Simulation summary

## Sc impurity replacing Hf at the 180° DW on (010) in the polar o-phase (Pca2_1) of HfO2, defect at (0, 0, 0) of the nonpolar prototype cell, charge state -1, one per 53 Å² of a wall that preserves the tetragonal pattern and polar-layer registry
r2SCAN on r2SCAN+rVV10 geometries results
remark: not checked against measurements; uncorrected for its images' field, which can attract the wall
E_bind (defect–wall, positive when attractive): 0.000 eV
defect energy offset between the two domains, magnitude: 0.000 eV

## the gas-phase oxidative addition RhCl(PF3) + HCl → RhHCl2(PF3)
collision theory for hard spheres 5 Å across results
remark: not checked against measurements; no saddle was found, and the real rate may be far lower; needs a change of spin, so may be far slower; may be far slower at low pressure
common logarithm of an upper bound on the second-order rate constant in cm³/molecule/s (100 °C, singlet reaction path, infinite-pressure limit): -9.4
common logarithm of an upper bound on the second-order rate constant in cm³/molecule/s (200 °C, singlet reaction path, infinite-pressure limit): -9.4
common logarithm of an upper bound on the second-order rate constant in cm³/molecule/s (300 °C, singlet reaction path, infinite-pressure limit): -9.3
common logarithm of an upper bound on the second-order rate constant in cm³/molecule/s (400 °C, singlet reaction path, infinite-pressure limit): -9.3

## gaseous Si(GeH3)(NMe2)3
PBE0-D3(BJ) results
Si-Ge bond length (central atom to ligand): 2.390 Å
Si-N bond length (central atom to ligand): 1.717 Å
q(Si) of the central atom, IAO: 1.21 e
Bader partial charge on the Si centre: 2.71 e

## interstitial F in a-InGaZnO4 at a reduced density of 5.53 g/cm³, fluoride site in the -1 state, F–cation distances 2.01 Å (Zn) and 2.06 Å (In), EF at the CB edge, ref. ½F2
r²SCAN results
remark: a learned potential made the glass; not checked against measurements; one site in one model
formation energy in charge state -1: -3.79 eV

## free-standing (100) slab of polar orthorhombic (Pca21) Hf0.5Zr0.5O2 with 6 cation layers, Ps along c, interleaved Hf and Zr atomic layers, double-sided H2O adsorption, 1 per side per 26 Å² cell
one-shot HSE06 on r2SCAN+rVV10 orbitals and geometries results
remark: not checked against measurements; sensitive to the arrangement of H
IP − IP_bare (each from the bulk valence band edge and averaged over both faces): -0.70 eV

## amorphous In-Ga-Zn oxide (In:Ga:Zn = 3:2:1), In atom (bonded to 5 O; 3.81 Å from the defect) at interstitial H (charge +1; as a hydroxyl; nearest metals Zn at 2.4 Å, Ga at 2.5 Å, In at 2.6 Å, In at 2.9 Å and Ga at 3.0 Å)
r²SCAN results
remark: such values missed their lab check, which had only other elements; a learned potential made the glass
¹¹⁵In quadrupole coupling C_Q (eQV_zz/h): -177 MHz
EFG tensor asymmetry: 0.63

## amorphous indium-gallium oxide (3:1 In:Ga), Ga atom (bonded to 4 O; to 5 O without the defect; 3.23 Å from the defect) at an O vacancy (charge 0; the missing O was bonded to 4 In; nearest metals In at 1.9 Å, In at 2.1 Å, In at 2.3 Å, In at 3.0 Å and Ga at 3.2 Å)
r²SCAN results
remark: such values missed their lab check; a learned potential made the glass; it may ionize in a larger cell; the sign means little, as η is near 1
⁷¹Ga quadrupole coupling C_Q (eQV_zz/h): 13.6 MHz
EFG tensor asymmetry: 0.97

## the reaction CH2CHCCH* → CHCHCCH* + H* on Cu(111)
optB88-vdW//rev-vdW-DF2 results
remark: not checked against measurements
reaction energy with each species adsorbed separately: 0.69 eV

## amorphous Si3N4 with 4.3×10¹⁴ cm⁻² NH2 and 4.3×10¹⁴ cm⁻² NH, reaction [C5HF6O2]* + MoCl5 → Cl* + [C5HF6O2]MoCl4 at a full inhibitor layer of hexafluoroacetylacetone (enol) (bound by Hhfac + NH2* → C5HO2F6* + NH3; 1.7 per nm²), less one molecule per cell,, lateral cell area 1.16 nm², under 10 Pa of gas
transition-state theory on HSE06-D3(BJ)//r2SCAN+rVV10 results
remark: not checked against measurements; a higher saddle may lie on the way; its edge-sharing tetrahedra may be unusually reactive; one patch of a glass that a learned potential made; other bonds change too; the slab has a lower form; with estimated vibrations
log10 of the forward rate constant from the adsorbed state (s⁻¹) at 400 °C: -4.1

## He–O pair (neutral atoms, isolated), lowest-energy spin-unrestricted solution found
scalar-relativistic r2SCAN results
excess of α over β electrons at an interatomic distance of 1.2 Å: 0.00
excess of α over β electrons at an interatomic distance of 1.3 Å: 2
excess of α over β electrons at an interatomic distance of 1.4 Å: 2
excess of α over β electrons at an interatomic distance of 1.5 Å: 2
excess of α over β electrons at an interatomic distance of 1.6 Å: 2
excess of α over β electrons at an interatomic distance of 1.8 Å: 2

## C on an interstitial site of the asymmetric 48.9° Σ51 grain boundary (1 -4 0)/(-10 -2 7) in bcc Mo, MLIP stability rank 37/123 (rank 1 most stable), solute coverage 0.81 atoms/nm²
r2SCAN + Landauer transport results
remark: this method missed its lab check on pure metals' clean boundaries; the solute changed the boundary's structure
solute-induced increase in specific grain boundary resistance: -0.050 fΩ m²
RA product: 0.969 fΩ m²
mean electron reflectivity seen from the (1 -4 0) grain: 55.2 %
mean electron reflectivity seen from the (-10 -2 7) grain: 52.9 %
Landauer–Büttiker conductance per unit area: 0.5576 ×10¹⁵ S/m²

## H-transfer step from adsorbed CCHCHC(CH)CHC to the Ru(0001) surface, CCHCHC(CH)CHC* → CCHCHC(C)CHC* + H*
RPBE//rev-vdW-DF2 results
energy barrier for the surface reaction from the adsorbed initial state: 0.18 eV